Calculations on orthorhombic Gd6ZnAl3 (space group Cmm2, #35) with PBE yield a volume of 26 Å³ per atom.
With r²SCAN, we obtain for Cs3AuPb4 (space group Pmmn) a volume of 46 Å³ per atom.
Calculations on cubic LiTl2InF6 (space group Fm-3m, #225) with PBE0 yield a volume of 15 Å³ per atom.
Calculations on orthorhombic RbInH2 (space group Pnma, #62) with r²SCAN yield a volume of 22 Å³ per atom.
With HSEsol, we obtain for YBS3 (space group Pna21) a volume of 19 Å³ per atom.
Calculations on monoclinic CuCoF6 (space group C2/c, #15) with r2SCAN+U yield a volume of 11 Å³ per atom.
With PBE, we obtain for cubic WCr (space group Pm-3m, #221) a volume of 14 Å³ per atom.
Calculations on tetragonal K2NiVF6 (space group P4/mmm, #123) with r2SCAN+U+rVV10 yield a volume of 13 Å³ per atom.
Calculations on Y6NiSi2 (space group P-62m) with r²SCAN yield a volume of 25 Å³ per atom.
With r²SCAN, we obtain for tetragonal GdCuOSe (space group P4/nmm, #129) a volume of 17 Å³ per atom.
Calculations on trigonal Ta4C2PCl (space group P-3m1, #164) with r2SCAN+rVV10 yield a volume of 14 Å³ per atom.
With PBE, we obtain for orthorhombic Li2YAl (space group Cmcm, #63) a volume of 21 Å³ per atom.